| Compound | Method | Remark | Result |
|---|---|---|---|
| crystalline Hf3AlC4 in contact with a-ZrO2 | r2SCAN with HSE06 band edges | a learned potential made the glass; doubtful | p-type barrier height 3.162 eV |
| Pm-3m AuZn(110)/R3c BiAlO3(11-20) | r2SCAN+rVV10 with HSE06 band edges | this method failed a lab check: a barrier's change between two metals on one substrate | p-type barrier height 2.74 eV |
| crystalline Ti3ZrN4 in contact with a-Al2O3 | r2SCAN with HSE06 band edges | a learned potential made the glass; doubtful | p-type barrier height 5.038 eV |
| largely disordered OsPb in contact with a-Al2O3 | r2SCAN with HSE06 band edges | a learned potential made the glass; doubtful | p-type barrier height 4.318 eV |
| amorphous Si2Ta2O9 on GaN | r2SCAN with hybrid band edges | a learned potential made the glass | hole injection barrier 1.735 eV |
| Ca in contact with a-SiO2 | r2SCAN with HSE06 band edges | a learned potential made the glass; doubtful | p-type barrier height 6.214 eV |
| GaN/a-Dy0.8Al0.2O1.5 interface | r2SCAN with hybrid band edges | a learned potential made the glass; 4f levels left out | hole injection barrier 1.329 eV |
| Sb3Mn on amorphous ZrO2 | r2SCAN with HSE06 band edges | a learned potential made the glass; doubtful | p-type barrier height 3.461 eV |
| crystalline W3VC4 in contact with a-Al2O3 | r2SCAN with HSE06 band edges | a learned potential made the glass; doubtful | p-type barrier height 4.035 eV |
| Ti3V in contact with a-HfO2 | r2SCAN with HSE06 band edges | a learned potential made the glass; doubtful | p-type barrier height 4.267 eV |
| largely disordered Ba on amorphous ZrO2 with 7 O/nm² between them | r2SCAN with HSE06 band edges | a learned potential made the glass; doubtful | p-type barrier height 4.425 eV |
| Mo3Rh on amorphous ZrO2 | r2SCAN with HSE06 band edges | a learned potential made the glass; doubtful | p-type barrier height 3.711 eV |
| crystalline NbAlN2 in contact with a-Al2O3 | r2SCAN with HSE06 band edges | a learned potential made the glass; doubtful | p-type barrier height 3.929 eV |
| crystalline Pt3Ta on amorphous Al2O3 with 7 O/nm² between them | r2SCAN with HSE06 band edges | a learned potential made the glass; doubtful | p-type barrier height 2.559 eV |
| GaN/a-Hf0.5Ti0.5O1.71N0.19 interface | r2SCAN with hybrid band edges | a learned potential made the glass | hole injection barrier 0.324 eV |
| crystalline Ta3AlN4 in contact with a-ZrO2, with 2 O/nm² at the interface | r2SCAN with HSE06 band edges | a learned potential made the glass; doubtful | p-type barrier height 3.804 eV |
| GaN/a-Hf0.8Al0.2O1.9 interface | r2SCAN with hybrid band edges | a learned potential made the glass | hole injection barrier 1.017 eV |
| largely disordered Al3Pt in contact with a-Al2O3, with 2 O/nm² at the interface | r2SCAN with HSE06 band edges | a learned potential made the glass; doubtful | p-type barrier height 4.616 eV |
| amorphous Ti0.7La0.3O1.85 on GaN | r2SCAN with hybrid band edges | a learned potential made the glass | hole injection barrier 0.799 eV |
| Zn3Y in contact with a-SiO2 | r2SCAN with HSE06 band edges | a learned potential made the glass; doubtful | p-type barrier height 5.663 eV |
| amorphous Hf0.9Y0.1O1.67N0.19 on 4H-SiC | r2SCAN with hybrid band edges | a learned potential made the glass | hole injection barrier 1.389 eV |
| crystalline NbC in contact with a-HfSiO4, with 7 O/nm² at the interface | r2SCAN with HSE06 band edges | a learned potential made the glass; doubtful | p-type barrier height 4.299 eV |
| P4_2/mnm IrO2(100)/R3c BiAlO3(11-20) | r2SCAN+rVV10 with HSE06 band edges | this method failed a lab check: a barrier's change between two metals on one substrate | p-type barrier height 2.43 eV |
| P-6m2 WN(10-10)/I23 Bi12SiO20(110) | r2SCAN+rVV10 with HSE06 band edges | this method failed a lab check: a barrier's change between two metals on one substrate | p-type barrier height 1.33 eV |